DFT results

According to PBE, the (1 1 0) face of tetragonal IrCu intermetallic [P4/mmm] (3.8 Å film) has a DOS within ~0.2 eV of E_F of 2.599 states/eV per atom.
At the PBEsol level, hexagonal ZrWC2 (zirconium tungsten carbide) [P-6m2] shows a DOS within ~0.2 eV of E_F of 0.642 states/eV per atom and an average Fermi velocity of 3.103 10⁵ m/s.
At the r2SCAN level, the (1 1 0) face of Heusler LiPd2Ge (6.4 Å film) shows a DOS within ~0.2 eV of E_F of 0.415 states/eV per atom.
At the PBEsol level, the (0 0 1) face of monoclinic FeNi2 intermetallic [P2/m] (18.1 Å film) shows a DOS within ~0.2 eV of E_F of 0.978 states/eV per atom, a DOS spin polarization near E_F of -66.46 % and a highest spin moment of any atom of 2.845 μB.
According to LDA, a two-dimensional crystal of orthorhombic ordered W0.5Mo0.5Te2 [Pmn21] (4 layers) has a DOS within ~0.2 eV of E_F of 0.267 states/eV per atom.
According to LDA, the (1 0 0) face of tetragonal Ni2MnGa intermetallic [I4/mmm] (3.7 Å film) has a DOS within ~0.2 eV of E_F of 0.578 states/eV per atom, a DOS spin polarization near E_F of -5.87 % and a highest spin moment of any atom of 4.203 μB.
According to PBE, the (11-20) face of rhombohedral PdAu intermetallic [R-3m] (8.4 Å film) has a DOS within ~0.2 eV of E_F of 0.945 states/eV per atom.
According to PBEsol, the (11-20) face of 1H-CaAlSi (16.8 Å film) has a DOS within ~0.2 eV of E_F of 0.389 states/eV per atom.
At the PBEsol level, the (0 1 0) face of orthorhombic AuCuSn2 intermetallic [Imm2] (5.2 Å film) shows a DOS within ~0.2 eV of E_F of 0.627 states/eV per atom.
According to PBEsol, tetragonal SrAgNiAs2 (strontium silver nickel arsenide) [I-4m2] has a DOS within ~0.2 eV of E_F of 0.369 states/eV per atom, a Hill-averaged shear modulus G_H of 29.84 GPa, a VRH Young's modulus of 79.70 GPa, an elastic constant C11 of 128.4 GPa, an elastic constant C12 of 51.88 GPa and an elastic constant C13 of 64.92 GPa.
According to PBE, the (11-20) surface of AuZn [P63/mmc] (8.1 Å film) has a DOS within ~0.2 eV of E_F of 0.265 states/eV per atom.
According to PBEsol, the (10-10) surface of δ′-NbN [P63/mmc] (7.7 Å film) has a DOS within ~0.2 eV of E_F of 0.491 states/eV per atom.
At the PBE level, the (0 1 0) face of MnP-type PtSi (3.6 Å film) shows a DOS within ~0.2 eV of E_F of 0.609 states/eV per atom.
At the PBE level, the (010) surface of α-ZrSi [Pnma] (7.6 Å film) shows a DOS within ~0.2 eV of E_F of 0.478 states/eV per atom.
At the r2SCAN+rVV10 level, the (1 1 0) face of L21 AuAgZn2 (4.4 Å film) shows a DOS within ~0.2 eV of E_F of 0.527 states/eV per atom.
At the PBEsol level, the (1 1 0) face of body-centered cubic Nb (7.0 Å film) shows a DOS within ~0.2 eV of E_F of 1.399 states/eV per atom.